Crystal & Space group & Theory & Result \\
\hline
KAuO & I4/mmm & DFT-PBE & calculated smallest direct gap 1.66 eV \\
OsO2(OH)2 & P21/c & DFT-r2SCAN & calculated smallest direct gap 0.72 eV \\
LiHS (lithium hydrosulfide) & Fdd2 & DFT-HSE06 & calculated smallest direct gap 4.97 eV \\
ordered CsBr$_{0.5}$Cl$_{0.5}$ & R$\bar{3}$m & DFT-HSE06 & calculated smallest direct gap 5.76 eV \\
Rb$_2$O$_2$ (rubidium peroxide) & P$\bar{6}$2m & DFT-HSE06 & calculated smallest direct gap 3.75 eV \\
BaMn(SO$_4$)$_2$ & P321 & DFT-r2SCAN & calculated smallest direct gap 4.29 eV \\
RaHfF$_6$ & R$\bar{3}$ & PBE0 & calculated smallest direct gap 10.03 eV; D$_{calc}$ 6.58 g cm⁻³; E$_{compound}$ − E$_{competing}$ phases -24 meV atom⁻¹ \\
LiCrHfSe$_4$ & P2/m & DFT-r2SCAN & calculated smallest direct gap 1.12 eV \\
Cs$_2$CuRhI$_6$ & Fm$\bar{3}$m & DFT-HSE06 & calculated smallest direct gap 0.46 eV \\
YSiTe3 & P21/c & DFT-HSE06 & calculated smallest direct gap 2.02 eV \\
KInAt$_4$ & I4$_1$/a & DFT-r2SCAN & calculated smallest direct gap 1.60 eV \\
Ca3Al2P4 & C2/c & DFT-HSE06 & calculated smallest direct gap 1.92 eV \\
NaBeP & P6$_3$/mmc & HSEsol & calculated smallest direct gap 2.48 eV; D$_{calc}$ 2.07 g cm⁻³; E$_{compound}$ − E$_{competing}$ phases -102 meV atom⁻¹ \\
(H$_2$POF)(PF$_3$) & P$\bar{1}$ & r²SCAN+rVV10 & calculated smallest direct gap 5.78 eV \\
K$_2$HgGeSe$_4$ & I$\bar{4}$2m & DFT-HSE06 & calculated smallest direct gap 2.43 eV \\
AgTaCl$_6$ & R$\bar{3}$ & DFT-HSE06 & calculated smallest direct gap 3.16 eV \\